When an O atom (bonded to 3 Ga; 3.82 Å from the defect) at an O vacancy (charge 0; the missing O was bonded to 1 In and 2 Ga; nearest metals Ga at 1.3 Å, In at 1.9 Å, Ga at 2.0 Å, Zn at 3.3 Å and Ga at 3.4 Å) in amorphous In-Ga-Zn-O (In:Ga:Zn = 1:4:1) is calculated with r²SCAN (remark: such values missed their lab check; a learned potential made the glass), the oxygen-17 quadrupolar coupling C_Q is 4.77 MHz and the quadrupolar asymmetry parameter ηQ is 0.65.
When an O atom (bonded to 1 In and 2 Ga; 3.32 Å from the defect) at interstitial H (charge -1; as H on metal; nearest metals Ga at 1.6 Å, In at 2.5 Å, In at 2.8 Å, In at 3.0 Å and Ga at 3.2 Å) in amorphous In-Ga mixed oxide with a molar In-to-Ga ratio of 2:1 is calculated with r²SCAN (remark: such values missed their lab check; a learned potential made the glass; usually not the lowest form at this charge), the oxygen-17 quadrupolar coupling C_Q is 5.21 MHz and the quadrupolar asymmetry parameter ηQ is 0.41.
We ran LAK on r²SCAN geometries on an O atom (bonded to 2 In and 2 Zn; to 2 In and 1 Zn without the defect; 3.65 Å from the defect) at interstitial H (charge +1; as a hydroxyl; nearest metals Zn at 2.3 Å, Zn at 2.5 Å, In at 2.8 Å, In at 2.8 Å and In at 3.0 Å) in amorphous In-Zn mixed oxide with a molar In-to-Zn ratio of 1:3 (remark: such values missed their lab check; a learned potential made the glass; includes a lasting rearrangement of the glass) and found that its oxygen-17 quadrupolar coupling C_Q is 3.28 MHz.
When an O atom (neighbours Zn at 1.94 Å (which has 4 O), Zn at 1.99 Å (4 O), Zn at 2.10 Å (5 O), In at 2.15 Å (6 O); 3.1 Å from the defect) at an O vacancy (charge +2; the missing O was bonded to 4 Zn; nearest metals Zn at 2.2 Å, Zn at 2.2 Å, Zn at 2.3 Å, Zn at 2.6 Å and In at 2.9 Å) in amorphous In-Zn mixed oxide with a molar In-to-Zn ratio of 1:5 is calculated with HSE06 on r²SCAN geometries (remark: such values missed their lab check; a learned potential made the glass), the oxygen-17 quadrupolar coupling C_Q is 2.39 MHz and the quadrupolar asymmetry parameter ηQ is 0.57.